Computed values

| crystal | space group | method | remark | formation energy from the elements [eV per atom] |
|---|---|---|---|---|
| CsSrCO3F | P-6m2 | LDA | doubtful: it includes the strain energy of another functional's geometry | -2.7 |
| orthorhombic MgZn2Hg2Te5 | Imm2, #44 | PBEsol | - | -0.4 |